Simulation summary

Y₂AgCuO₄ (space group P-6m2, no. 187) was studied in r2SCAN, where its average volume per atom equals 16 Å^3/atom.

BaPoS3 (space group Pnma) was studied in r2SCAN+rVV10, where its average volume per atom equals 28 Å^3/atom.

Within r2SCAN, Pd4Cu2Zn (space group P1) is found to have an average volume per atom of 14 Å^3/atom.

CsFeTiSe₃ (space group P2₁/m, no. 11) was studied in r2SCAN+rVV10, where its average volume per atom equals 26 Å^3/atom.

K₂Mn₂CrO₆ (space group C2, no. 5) was studied in r2SCAN+U, where its average volume per atom equals 13 Å^3/atom.

RbMnAuCl₆ (space group C2, no. 5) was studied in r2SCAN+U+rVV10, where its average volume per atom equals 30 Å^3/atom.

Within r2SCAN, Gd₄N₂Se₃ (space group C2/m, no. 12) is found to have an average volume per atom of 24 Å^3/atom.

Pd₃Au₈ (space group C2/m, no. 12) was studied in r2SCAN, where its average volume per atom equals 17 Å^3/atom.

Within r2SCAN, Sr₂ZnPtO₆ (space group R-3, no. 148) is found to have an average volume per atom of 12 Å^3/atom.

Mg₂In₂Sn₃ (space group Cmmm, no. 65) was studied in r2SCAN, where its average volume per atom equals 25 Å^3/atom.

La6AuIn2 (space group P-62m) was studied in r2SCAN, where its average volume per atom equals 33 Å^3/atom.

RbMgCo₂Br₈ (space group P-1, no. 2) was studied in r2SCAN+U+rVV10, where its average volume per atom equals 29 Å^3/atom.

Within r2SCAN, Zr₄CON₂ (space group P2/m, no. 10) is found to have an average volume per atom of 12 Å^3/atom.

HfMn₂Ga₅ (space group I4/mmm, no. 139) was studied in r2SCAN, where its average volume per atom equals 15 Å^3/atom.

Within r2SCAN, Bi2MgIrO6 (space group P21/c) is found to have an average volume per atom of 13 Å^3/atom.

Within r2SCAN+rVV10, Li₂CdI₄ (space group I-4, no. 82) is found to have an average volume per atom of 36 Å^3/atom.

Within r2SCAN, Y₃TaRu₄ (space group P4/mmm, no. 123) is found to have an average volume per atom of 18 Å^3/atom.

Y₈Bi₃Sb₃ (space group C2, no. 5) was studied in r2SCAN+rVV10, where its average volume per atom equals 28 Å^3/atom.

Within r2SCAN, PdZn₃Al₁₂ (space group P4/mmm, no. 123) is found to have an average volume per atom of 16 Å^3/atom.

Ag₁₅Nb₂V₃S₂₀ (space group P-42m, no. 111) was studied in r2SCAN+rVV10, where its average volume per atom equals 26 Å^3/atom.

LaMn₄S₈ (space group R-3m, no. 166) was studied in r2SCAN, where its average volume per atom equals 22 Å^3/atom.

Pb₂MgSnCl₈ (space group P2/m, no. 10) was studied in r2SCAN+rVV10, where its average volume per atom equals 28 Å^3/atom.

Within r2SCAN, Na₅SiP₃ (space group P2₁/c, no. 14) is found to have an average volume per atom of 21 Å^3/atom.

Within r2SCAN, LaIrGa₂ (space group P2₁/m, no. 11) is found to have an average volume per atom of 20 Å^3/atom.

K2UO2F4 (space group C2/m) was studied in r2SCAN, where its average volume per atom equals 17 Å^3/atom.

Within r2SCAN, Y₄Ni₃Al (space group Pmm2, no. 25) is found to have an average volume per atom of 21 Å^3/atom.

Within r2SCAN, LaYGe₂ (space group Amm2, no. 38) is found to have an average volume per atom of 25 Å^3/atom.

Within r2SCAN, Tl₂Cr₃Se₆ (space group C2/m, no. 12) is found to have an average volume per atom of 24 Å^3/atom.

Sc₃Rh₂ (space group P4/mmm, no. 123) was studied in r2SCAN, where its average volume per atom equals 18 Å^3/atom.

Fe₄Ir₂GaGe (space group P-4m2, no. 115) was studied in r2SCAN, where its average volume per atom equals 13 Å^3/atom.

Within r2SCAN, Sc₃PtAl₃Sn₂ (space group P-62m, no. 189) is found to have an average volume per atom of 20 Å^3/atom.

Within r2SCAN+rVV10, Ti₂F₁₃ (space group P-1, no. 2) is found to have an average volume per atom of 14 Å^3/atom.